First-principles data

Mg5SrTe5Se in Cm, no. 8 was studied in PET-OMAD-S+D3(BJ) (machine-learned potential), where its formation energy per atom equals -1.04 eV atom⁻¹.
Within r2SCAN meta-GGA, ZrHf2C2N in P3m1, no. 156 is found to have a formation energy per atom of -1.45 eV atom⁻¹.
Al3Ga2RuSc3 in P-62m, no. 189 was studied in r2SCAN+SOC, where its formation energy per atom equals -0.74 eV atom⁻¹.
Within RPA@r2SCAN, Mg2SiGeO6 in C2/m, no. 12 is found to have a formation energy per atom of -2.58 eV atom⁻¹.
Within DFT (PBEsol), Al5Cu3Ir2 in C2/m, no. 12 is found to have a formation energy per atom of -0.47 eV atom⁻¹.
LiGaS2 in I-42d was studied in WC, where its formation energy per atom equals -1.08 eV atom⁻¹.
Within DFT-LDA, ZnCdMg6O8 in C2/m, no. 12 (remark: doubtful: it includes the strain energy of another functional's geometry) is found to have a formation energy per atom of -2.72 eV atom⁻¹.
Within MS-B86bl, W2ReS3Se3 in Cm (remark: doubtful: it includes the strain energy of another functional's geometry) is found to have a formation energy per atom of -0.38 eV atom⁻¹.
TiBaO3 in C2/m, no. 12 was studied in r2SCAN+D3(BJ)-ATM, where its formation energy per atom equals -3.32 eV atom⁻¹. When TiBaO3 (P4mm) is measured, the formation enthalpy is -1659.8 kJ/mol (298 K).
Within PET-OMat-S+D3(BJ) (machine-learned potential), MgCa2S3 in Immm, no. 71 is found to have a formation energy per atom of -2.06 eV atom⁻¹.
InPt6Mg5 in Immm, no. 71 was studied in optPBE-vdW, where its formation energy per atom equals -0.84 eV atom⁻¹.
GaCd2AgSe4 in I-42m, no. 121 was studied in MACE-MPA-0 (machine-learned potential), where its formation energy per atom equals -0.55 eV atom⁻¹.